Simulation summary

monoclinic SrCaLa2Pd4As4 (#12) by PET-OMat-S (machine-learned potential) → formation energy from the elements -1.12 eV per atom
tetragonal CuAl2SbSe2 (#119) by PBEsol → formation energy from the elements -0.38 eV per atom
trigonal Mg3Hg5S6Se2 (#156) by PET-OMat-S (machine-learned potential) → formation energy from the elements -0.58 eV per atom
orthorhombic ZrNiSi (#62) by OFR2 (remark: doubtful: it includes the strain energy of another functional's geometry) → formation energy from the elements -0.92 eV per atom